DFT results

Q: What does ωB97M-V//ωB97X-D3(BJ) give for the gas-phase dissociative electron attachment e⁻ + ZnMe2(SMe2) → ZnMe(SMe2) + CH3⁻ (remark: not checked against measurements)?
A: The thermochemical reaction threshold ΔE(0 K) is 3.15 eV.